Calculated properties

formula & space group & method & states at the Fermi level [per eV per atom] \\
\hline
rhombohedral Y$_2$FeRu$_3$ & R$\bar{3}$m & r²SCAN & 0.74 \\
hexagonal Ti$_2$Pt$_2$GaAl & P$\bar{6}$m2 & r²SCAN & 0.41 \\
tetragonal MoRh$_3$Ga$_2$ & P4/mmm & r²SCAN & 0.48 \\
monoclinic Sc$_4$FePd & C2/c & r²SCAN & 0.70 \\
tetragonal Y$_4$As$_3$Se & I4/mmm & r²SCAN & 0.21 \\
rhombohedral HfZrCTe & R3m & r²SCAN & 0.16 \\
Ca3ZnSi2 & Pnma & r²SCAN & 0.32 \\
Ir2VIn & P4/mmm & r²SCAN & 0.44 \\
rhombohedral Ca$_2$MgNi$_{16}$ & R3m & r²SCAN & 0.99 \\
AuZnGa2 & P21/m & r²SCAN & 0.25 \\
monoclinic CuAuTe$_2$Se$_2$ & P2/c & r²SCAN & 0.032 \\
monoclinic Pt$_5$B$_2$ & C2/c & r²SCAN & 0.37 \\
orthorhombic Ca$_2$Pt$_8$Si & Amm2 & r²SCAN & 0.43 \\
La3MnN5 & I4/mcm & r²SCAN & 0.36 \\
cubic Rb$_4$NaMn$_3$Br$_{12}$ & Im$\bar{3}$m & r2SCAN+U+rVV10 & 0.25 \\
BaCd & Pm-3m & r²SCAN & 0.71 \\
rhombohedral Sc$_2$MgHf & R3m & r²SCAN & 0.99 \\
rhombohedral Pd$_6$Ag$_2$BAs & R$\bar{3}$ & r²SCAN & 0.27 \\
rhombohedral Sc$_2$MgRh$_4$In & R$\bar{3}$m & r²SCAN & 0.33 \\
orthorhombic La$_2$InGe$_2$ & Pbam & r²SCAN & 0.38 \\
orthorhombic ScTiIr & Pnma & r²SCAN & 0.92 \\
orthorhombic V$_6$WMo$_5$ & Immm & r²SCAN & 0.66 \\
tetragonal Ca$_2$NiZn$_4$Ga$_3$ & P$\bar{4}$m2 & r²SCAN & 0.43 \\
monoclinic Ti$_2$NbIn$_2$ & C2/m & r²SCAN & 0.73 \\
Ni5Ga3Ge2 & Cmcm & r²SCAN & 0.36 \\
ZrRh2Au & P4/mmm & r²SCAN & 0.72 \\
tetragonal LaMgSi & I4/mmm & r²SCAN & 0.41 \\
tetragonal YMg$_2$Si$_2$ & I4/mmm & r²SCAN & 0.39 \\
orthorhombic YW$_4$O$_{12}$ & Fmmm & r2SCAN+U & 0.11 \\
orthorhombic Co$_2$NiAl$_9$ & Immm & r²SCAN & 0.29 \\
orthorhombic PrNi$_{12}$B$_6$ & Cmc2$_1$ & r²SCAN & 0.45 \\
orthorhombic Sr$_2$RhCuAl$_4$ & Amm2 & r²SCAN & 0.42 \\